Simulation summary

| Crystal | Space group | Case | Functional | Remark | Result |
|---|---|---|---|---|---|
| monoclinic indium gallium zinc oxide | P2/m | interstitial Ga (Ga$_{\mathrm{i}}$), ordered-cation model, N↑ − N↓ equivalent to 1 μB at q = +2 and 0 μB at q = +1, q = +1 not in its lowest-energy configuration but a metastable one | DD-r2SCAN + one-dimensional multiphonon theory with HSE06 coupling | one charge is never the lowest (negative U); the same atoms are lower as another defect; near or past the s-wave limit, so it only shows fast capture; such values missed their lab check badly, and real capture can be far faster | electron trapping cross-section at 300 K, direct multiphonon mechanism, trap charge +2 before capture 9.1e-12 cm² |
| polar orthorhombic HfO$_{2}$ (space group Pca2_1) with 3.12% of the cations replaced by Lu and 3.12% by Nb | - | 0 GPa, Hf$_{30}$LuNbO$_{64}$ quasirandom supercell, single configuration | r2SCAN+rVV10 | - | effective coordination number of Lu 6.8; mean interatomic distance from Lu to its bonded neighbors 2.225 Å; effective coordination number of Hf 6.8; mean interatomic distance from Hf to its bonded neighbors 2.131 Å; effective coordination number of Nb 6.5; mean interatomic distance from Nb to its bonded neighbors 2.045 Å |
| MgO | Fm-3m | C on O's site, charge +1, spin 3/2, about Oh symmetry, nucleus: Mg with 5 O at 1.98 to 2.10 Å and 1 C at 2.25 Å, 2.25 Å from the atom with the most spin, mean of 6 alike | HSE | the isotropic part lacks core polarization | isotropic HFCC of magnesium-25 -1.00 MHz; dipolar hyperfine constant b(²⁵Mg) with A∥ = a + 2b -0.78 MHz |
| isolated Ar⁰–V⁰ atom pair | - | pair potential normalized to the Coulomb repulsion of the bare nuclei, lowest electronic state obtained | scalar-relativistic r2SCAN | not checked against measurements; r2SCAN's free V atom has a configuration that isn't the lowest in CCSD(T) | Coulomb screening factor for atoms 0.8 Å apart 0.0254; Coulomb screening factor for atoms 0.9 Å apart 0.0178; Coulomb screening factor for atoms 1 Å apart 0.0132; Coulomb screening factor for atoms 1.1 Å apart 0.00993; Coulomb screening factor for atoms 1.2 Å apart 0.00743; Coulomb screening factor for atoms 1.3 Å apart 0.00554 |
| hydroxyl-terminated wurtzite ZnO(0001) with bridging OH at a surface density of 5.6 nm⁻² | - | surface Zn atom (bonded to 4 O, and to O of the adsorbate; 1.1 Å below the adsorbate-free surface's top heavy atom) beside intact adsorbed MoO2Cl2, adsorbate coverage of 0.92 per nm² | r2SCAN+rVV10 | the slab has an unscreened polarization field; partly dissociated, with a bond stretched by over 18%; a bond of the surface opens | smallest bond length d(Zn–O) 1.98 Å; longest Zn–O bond 2.21 Å; substrate–adsorbate bond distance d(Zn–O) 2.07 Å |
| diffusion of the Si self-interstitial in bulk tetragonal WSi2 | - | - | r²SCAN | this method missed its lab check | migration barrier E$_{m}$ 0.44 eV |
| H-terminated Si(100)-(2×1) (one H per dimer atom) | - | ordered monolayer of the alkyne C14H26 (Si-H* + R-C≡CH → Si-CH=CHR*, R = dodecyl), 3.38 molecules/nm², 2 per cell | BEEF-vdW on rev-vdW-DF2 geometries | this kind of calculation missed its lab check; such changes were mostly too negative | work function change upon coating (vacuum level shift, no band bending) -0.86 eV |
| cyclo-CH$_{2}$CH$_{2}$CH$_{2}$CHCHCH adsorption structure on Ru(0001) | - | - | rev-vdW-DF2 | - | minimum bond length from adsorbed-species carbon to surface ruthenium 2.17 Å; minimum bond length from adsorbed-species hydrogen to surface ruthenium 2.00 Å; d$_{max}$(C-C) within the adsorbate 1.52 Å |
| bond scission of adsorbed MoO$_{2}$I that gives MoOI* and O* on molybdenum (110) | - | - | harmonic transition-state theory on r2SCAN+rVV10//rev-vdW-DF2 | the same calculation in rev-vdW-DF2 missed its lab check on barriers; the saddle has no imaginary mode on a rigid slab; an earlier saddle may be higher | log10 k$_{b}$ (s⁻¹ per site, unit coverages) at 300 °C 6.1 |
| silanol-terminated SiO$_{2}$(101) in the α-cristobalite structure, α$_{OH}$ = 4.9 OH/nm² (single silanols only) | - | reaction Mg-O-H* + HfCl4 → Mg-O-HfCl3* + HCl (next cycle's ligand exchange; following O-H* + MgCp2 → O-Mg(C5H5)* + CpH and then O-Mg(C5H5)* + H2O → O-Mg(OH)* + CpH; the grafted Mg is bonded to two O and one OH of the surface), slab model with a 1.63 nm² lateral cell | RPBE//r2SCAN+rVV10 | r2SCAN+rVV10 missed its lab check on barriers; other bonds change too; the reference surface relaxed to a lower form | ΔE‡ (from the adsorbed state) 0.78 eV; saddle-point energy relative to the separated reactants 0.21 eV; reverse activation energy from the adsorbed products 0.30 eV; overall reaction barrier, maximum energy rise from any state to a subsequent state, including product desorption 0.78 eV |
| amorphous phase of In-Ga-Zn-O with 1:1:2 cation stoichiometry | - | O atom (bonded to 2 In and 2 Zn; 3.18 Å from the defect) at interstitial H (charge +1; as a hydroxyl; nearest metals Zn at 2.2 Å, Zn at 2.4 Å, Zn at 2.5 Å, Ga at 2.5 Å and In at 2.7 Å) | r²SCAN | such values missed their lab check; a learned potential made the glass | C_Q(¹⁷O) 1.82 MHz; quadrupolar asymmetry parameter η$_{Q}$ 0.42 |
| alpha-quartz germanium(IV) oxide | P3$_{1}$21 | Na interstitial defect (Na$_{\mathrm{i}}$) | DD-RSH-CAM | a lower state may be missing; this method missed its lab check on levels | ZPL position for hole capture by a center of charge 0 8.18 eV; relaxation energy for hole capture in charge state 0 2.31 eV; mean phonon energy of the q → q + 1 hole-capture transition with q = 0 63 meV; lower-bound estimate of the Huang–Rhys parameter S for hole trapping in charge state 0 36.6; crossing-point barrier for nonradiative multiphonon hole capture by the center in charge state 0 3.74 eV; PL peak position for radiative hole capture by the 0 charge state 5.87 eV |
| free-standing ZrO$_{2}$ slab (parent phase: tetragonal P42/nmc, orientation: (001), cation layers: 6) | - | 3.6 x 3.6 x 5.2 Å reference cell for hkl, uncovered surfaces | r2SCAN+rVV10 | not checked against measurements; the k-mesh can miss a band edge | IP (average of both sides) 7.60 eV; electron affinity averaged over both surfaces 3.69 eV; computed band-gap energy (counting any surface states) 3.91 eV |
| amorphous Ir80Si20 | - | melt-quenched | GGA-PBEsol | a learned potential made the glass | minimum Si–Si interatomic distance 2.60 Å; shortest Si–Ir distance 2.28 Å; minimum Ir–Ir interatomic distance 2.53 Å |
| indium monophosphide | F-43m | ordered substitutional alloy with Sc occupying 1/8 of the In sites, cell formula In$_{7}$ScP$_{8}$, SG F-43m, charge 0, tensile axis [111], other σ$_{ij}$ = 0 | HSE06 on r2SCAN geometries | not checked against measurements; earlier instabilities weren't tested | ideal tensile strength estimated at the r2SCAN peak strain 12.3 GPa |
| ordinary bond between two As atoms in the near-interface region of Al$_{2}$O$_{3}$ on (001)-oriented, As-terminated In$_{0.5}$Ga$_{0.5}$As | - | 1.2 Å into the In0.5Ga0.5As from interface 2, the lower As-terminated (001) face of In0.5Ga0.5As against Al2O3, total charge 0, reaction: As-As + H2O → As-OH + H-As | RPBE | one path at one site in one model; an end point may not be fully relaxed; a doubtful saddle; no saddle lies above both ends; more than one step, with one saddle converged; not checked against measurements | barrier height for the reverse reaction 0.00 eV |
| bare Ir(111) | - | Cl atom (bonded to 3 Ir of the surface) of the adsorbed product of the step HfCl4 → HfCl3* + Cl*, coverage 0.98 per nm² | r2SCAN ΔSCF on r2SCAN+rVV10 geometries | not checked against measurements; the product may have lower forms | Cl 2p3/2 binding energy plus the adsorbate-free surface's work function minus the 2p3/2 binding energy of Cl bonded to Hf in gaseous HfCl$_{4}$ -1.83 eV; initial-state contribution to the Cl 2p3/2 core-level shift relative to Cl bonded to Hf in gas-phase HfCl$_{4}$, with the work function of the adsorbate-free surface added 1.55 eV; Cl 2p3/2 BE shift due to final-state effects, referenced to Cl bound to Hf in HfCl$_{4}$ vapor (WF of the adsorbate-free surface added to the BE) -3.38 eV |
| process e⁻ + NBr$_{3}$ → NBr$_{2}$⁻ + Br (DEA, gas phase, product anion as loosely associated fragments) | - | - | PBE0-D3(BJ)//ωB97X-D3(BJ) | not checked against measurements | minimum energy thermochemically required for the reaction at 0 K -1.19 eV |
| H atom transfer from adsorbed CH$_{3}$CH(CH$_{3}$)NCH$_{2}$ to the Si-terminated CoSi$_{2}$(111) surface, leaving CH$_{3}$CH(CH$_{3}$)NCH* | - | - | RPBE//rev-vdW-DF2 | - | barrier height from the adsorbed reactant to the transition state 0.53 eV; E$_{a}$,app (from the gas-phase reactant) 0.25 eV |
| Co(CO)⁺ + Br + 2e⁻ channel in electron ionization of gaseous CoBr(CO) | - | - | ωB97M-V//ωB97X-D3(BJ) | not checked against measurements | minimum energy thermochemically required for the reaction at 0 K 10.71 eV |
| isolated Cr⁰–Sr⁰ atom pair | - | lowest-lying state found, classical elastic scattering, repulsive part of the interaction, vs. relative kinetic energy | scalar-relativistic LDA | not checked against measurements | σ$_{m}$ at 100 eV 3.85 Å²; σ$_{m}$ at 300 eV 2.41 Å²; σ$_{m}$ at 1000 eV 1.30 Å²; σ$_{m}$ at 3000 eV 0.649 Å² |
| the reaction Al(CH3)3I* + TiI3* → Al(CH3)2I* + Ti(CH3)I3* on Al-terminated Al3Ti(110) | - | - | RPBE//rev-vdW-DF2 | this method puts whole depositions too far uphill; an adsorbate has partly split | ΔE of reaction with adsorbates at infinite separation -0.09 eV |
| S-for-Al substitution at the (101)[010] symmetric tilt grain boundary in the θ phase CuAl$_{2}$ | - | X_Al substitutional at the GB, distance to GB plane 0.3 Å, one X atom per 0.92 nm² | r²SCAN | not checked against measurements; a lower structure of the clean boundary exists; the solute relaxes over 1 Å off that site | segregation energy E$_{seg}$ (zero: solute substituting in bulk CuAl$_{2}$, negative: bound) -0.04 eV |
| amorphous In-Zn oxide (In:Zn = 1:3) | - | Zn atom (bonded to 4 O at 1.96 to 2.10 Å) (the lower in coupling of 2 such), defect-free, quenched sample 4 | r²SCAN | such values missed their lab check; a learned potential made the glass | nuclear quadrupole coupling constant C_Q of ⁶⁷Zn 16.1 MHz; quadrupolar asymmetry parameter η$_{Q}$ 0.14 |
| tetragonal GeSi$_{3}$ | P-4m2 | Re on the Si site (Re$_{\mathrm{Si}}$), ordered alloy, 1c site with 4 Si nearest neighbors at an average distance of 2.36 Å | r2SCAN with HSE06 band edges | such peaks were too low in GaN; this method missed its lab check on levels | emission peak energy for radiative electron capture in charge state 0 0.52 eV |
| α-aluminum(III) oxide | R-3c | Pb on the Al site (Pb$_{\mathrm{Al}}$), defect charge of +1 | HSE | - | on-site force constant of Pb along the softest direction 26.2 eV/Å²; Pb self-force constant in the principal direction of intermediate stiffness 37.8 eV/Å²; Pb self-force constant along the stiffest principal axis 37.8 eV/Å² |
| reaction Ta(N(CH3)2)4(NH)* → Ta(N(CH3)2)3(NH)* + N(CH3)2* on N-terminated ε-TaN(10-11) | - | - | rev-vdW-DF2 | this method puts whole depositions too far uphill | ΔE of reaction with adsorbates at infinite separation -2.09 eV |
| clean amorphous HfO$_{2}$ surface | - | reaction Hf* + SiF4(g) → [1 Si in Hf's place]* + HfF4(g) at a top Hf atom (originally bonded to 5 O), periodic surface cell, 1.19 nm² in area | RPBE//r2SCAN+rVV10 | not checked against measurements; one patch of a glass that a learned potential made | calculated reaction energy of the conversion reaction 0.52 eV |
| oxygen vacancy in amorphous gallium–zinc oxide (Ga:Zn atomic ratio 1:5) | - | sample mean, E$_{F}$ at the conduction-band edge, referenced to ½O$_{2}$ | HISS | a learned potential made the glass; not checked against measurements | E$_{f}$ at the most stable site (q = +2) 3.80 eV; E$_{f}$ at the most stable site (q = 0) 3.05 eV |
| Si(001) surface covered with Si$_{2}$N$_{2}$O | - | Si dangling bond (backed by three Si, a centre of the Pb family) near the interface, 0.8 Å into the Si from interface 1, total charge 0, reaction: Si-H + HF → Si-F + H2 | HSE | one path at one site in one model; an end point may not be fully relaxed; more than one step, with one saddle converged; the path dips below its start; not checked against measurements | forward barrier height 0.43 eV |
| CH3I adsorbed on Si-terminated PtSi(011) (axes b < a < c) | - | - | optB88-vdW//rev-vdW-DF2 | the same calculation in rev-vdW-DF2 missed its lab check on binding energies | ΔG$_{ads}$ (harmonic approximation, 200 °C, 10 Pa) 0.52 eV; ΔG$_{ads}$ (harmonic approximation, 300 °C, 10 Pa) 0.73 eV; ΔG$_{ads}$ (harmonic approximation, 400 °C, 10 Pa) 0.94 eV |
| aqueous [WO2Cl(OH)(H2O)2] | - | distorted octahedral, singlet | ωB97M-V/SMD//B3LYP-D4 with no outer waters | - | W-Cl bond order (Wiberg) 0.62; Wiberg bond order, W–oxo (minimum) 1.70; highest WBI among the W–oxo bonds 1.73; bond order between tungsten and coordinated OH⁻ from Wiberg analysis 0.80; lowest W–OH2 Wiberg bond index 0.21; largest Wiberg index between tungsten and any aqua ligand 0.23 |